DFT results

Calculations on AlO4V in P2/c, no. 13 with r2SCAN yield a static dielectric constant ε_0 of 31.8.
Calculations on gamma-GeSe4Sr2 (biaxial ε_∥ = -2.25%, (001) plane) with PBEsol yield a static dielectric constant ε_0 of 12.2.
Calculations on CaCu2SiTe4 in I-42m, no. 121 with r2SCAN+D4 yield a static dielectric constant ε_0 of 10.6.
Calculations on Rb2HfBr4I2 in C2/m (+2.4% uniaxial strain along [010], other dimensions held) with PBEsol yield a static dielectric constant ε_0 of 8.6.